Simulation summary

Task: estimate the PBE result for the (001) surface plane of strontium tantalum nitride (Sr2Ta3N6) (C2/m) (another cut).
Answer: E_surf 1.68 J m-2

Q: What does r2SCAN+rVV10 give for the (20-21) surface plane of iridium boride (IrB) (P-6m2)?
A: The E_surf is 2.45 J m-2.

Task: estimate the PBE result for the (221) surface of BaHg (Pm-3m).
Answer: E_surf 0.45 J m-2

Q: What does r2SCAN+rVV10 give for the (110) surface plane of La2OsZn intermetallic (Fm-3m)?
A: The E_surf is 0.99 J m-2.